Calculated properties

[hybrid DFT (HSE06)] rh-In2O3, (0001) surface plane, 9.7 Å slab: ionization potential = 7.6 eV [experiment: In2O3 (Ia-3): ionisation energy 8.15 eV]
[DFT (r2SCAN)] zinc blende AlAs (F-43m, no. 216), (110) surface plane, 6.1 Å slab: electron affinity = 5.0 eV [experiment: AlAs (F-43m): electron affinity 3.5 eV (300 K)]
[rVV10] Mo1 O6 W1 (Pm, no. 6): volume = 13 Å³ per atom
[DFT-PBEsol] La1 Zn2 (Imma, no. 74), (110) surface plane, 3.9 Å slab: work function = 3.0 eV